Computed values

reaction Ni(tmeda)Cl2* → NiCl2* + tmeda* on Al/Ni-terminated NiAl(110) precovered with 5.5 C2H5 per nm², 1.64 nm² cell, tmeda: tetramethylethylenediamine by harmonic transition-state theory on optB88-vdW//rev-vdW-DF2 (remark: the same calculation in rev-vdW-DF2 missed its lab check on clean surfaces' barriers; the layer has a lower arrangement that the search missed; the search may have missed a lower arrangement of the layer; any barrier to entering the layer is left out; DFT didn't follow the whole path; may be too fast, as any rise to the separated fragments isn't counted) => log10 of the unblocked reaction probability per gas-surface encounter at 300 °C (no blocking by the layer) -0.1